{"compound": "Na1 O4 Rb1 Se1", "space_group": "P-3m1", "method": "optB88-vdW", "remark": "doubtful", "hole mass (harmonic mean over directions) [m_e]": 4.572}
{"compound": "ordered Mg0.5Zn0.5O", "space_group": "P-4m2", "system": "(001) plane strained biaxially by -1.5%", "method": "HSE06@PBE", "calculated band gap [eV]": 3.61, "expt.": "Mg0.5Zn0.5O (alloy): band gap 4.5 eV (film, metastable solid solution)"}